DFT results

Task: estimate the HSE06 result for a Fe-for-Co substitution (next to 4 Co and 8 Pt) in Co<sub>5</sub>Pt<sub>3</sub>Pd<sub>2</sub> (P4/mmm, tetragonal) (dopant: Fe, 20%).
Answer: average DOS within approximately ±0.4 eV of the Fermi level 0.423 states/eV per atom, DOS spin polarization near E<sub>F</sub> -49.90 %, total spin magnetic moment of the cell 13.51 μ_B and largest local magnetic moment (spin contribution) 3.422 μ_B

Q: What does PBEsol give for a C-for-Ge substitution (site 3 of 12) in ordered Ge<sub>0.75</sub>Si<sub>0.25</sub> (Pm, monoclinic) (substitution level 1/24)?
A: The calculated energy gap between occupied and unoccupied states is 0.000 eV.

Task: estimate the PBEsol result for a Sc-for-Mg substitution in spinel Mg<sub>2</sub>SiO<sub>4</sub> (substitution level 1/8).
Answer: substitutional energy 0.56 eV

Q: What does HISS give for the (110) surface of In5Sn6 (C2/m) (5.4 Å film) (remark: doubtful: it includes the strain energy of another functional's geometry)?
A: The γ<sub>surf</sub> is 0.34 J m-2.

Q: What does PET-MAD-S 1.6 (machine-learned potential) give for a Bi-for-Sb substitution in MgCuSb (Cmc2<sub>1</sub>, orthorhombic) (substitution level 1/8)?
A: The substitutional energy is 0.56 eV.

Q: What does PBEsol give for RhZn<sub>2</sub>Ga (P4/mmm, tetragonal)?
A: The average DOS within approximately ±0.4 eV of the Fermi level is 0.397 states/eV per atom.

Task: estimate the HISS result for a (010)-cut slab of ordered Mg<sub>0.2</sub>Cd<sub>0.2</sub>Zn<sub>0.6</sub>Te (approximately 9 Å thick, indexed in the ordered unit cell, with Se on the outermost Te sites).
Answer: E<sub>vac</sub> − E<sub>VBM</sub> 6.26 eV

Task: estimate the r2SCAN result for the RuRh<sub>3</sub> (100) surface (I4/mmm, tetragonal) (thickness t = 5.7 Å).
Answer: electron work function 4.92 eV

Task: estimate the r2SCAN result for the PbZrO<sub>3</sub> (010) surface (P2<sub>1</sub>/c, monoclinic) (thickness t = 11.1 Å).
Answer: conduction band minimum below the vacuum level 1.94 eV

Q: What does MACE-MPA-0 (machine-learned potential) give for Cu2Pd3O8 (Imm2) (remark: doubtful: the cell and its end members may not have kept one structure)?
A: The mixing energy relative to Cu<sub>5</sub>O<sub>8</sub> and Pd<sub>5</sub>O<sub>8</sub> in the F-43m structure is -6.983 meV per atom.

Task: estimate the PET-MAD-S 1.6 (machine-learned potential) result for V<sub>5</sub>Sn (Cmmm, orthorhombic).
Answer: Voigt–Reuss–Hill shear modulus 66.20 GPa, VRH-averaged elastic modulus E 176.0 GPa, isotropic Poisson ratio (VRH) 0.330, speed of sound (longitudinal, polycrystalline) 6.048 km/s, polycrystalline shear wave velocity 3.050 km/s and θ<sub>D</sub>^el 417.3 K

Task: estimate the TM result for a Sn-for-Ta substitution in Mg<sub>2</sub>TaN<sub>3</sub> (C2/m, monoclinic) (substitution level 1/6).
Answer: calculated largest gap near E<sub>F</sub> 1.545 eV and calculated energy gap between occupied and unoccupied states 0.000 eV

Task: estimate the WC result for Zr<sub>3</sub>Pd<sub>3</sub>GeSi<sub>2</sub> (Imm2, orthorhombic).
Answer: directionally averaged hole effective mass (harmonic mean) 0.574 m_e

Task: estimate the r2SCAN result for a neutral Li interstitial in Ga5Al3As8 (P1) (32-atom cell, from the pure elements).
Answer: ΔE<sub>f</sub> 0.38 eV

Q: What does r2SCAN give for Cs2NiH4 (I4/mmm)?
A: The average volume per atom is 23.1 Å³/atom.

Q: What does r2SCAN give for Ba2Pt2In (C2/c)?
A: The cell parameter a is 10.59 angstrom, the lattice parameter b is 6.316 angstrom, the c-axis lattice parameter is 8.485 angstrom, the crystal density is 9.367 g/cc, the mean nearest-neighbour (NN) spacing is 2.990 angstrom and the angle β between the conventional lattice vectors a and c is 102.9 °.